First-principles data

Q: What does r2SCAN+rVV10 give for Pb3Bi3InTe8 [R-3m]?
A: The ρ is 7.67 g/cc, the energy above the convex hull of competing phases is 98 meV per atom, the cohesion energy is 2.92 eV atom⁻¹ and the DOS(E$_F$) is 0.49 per eV per atom.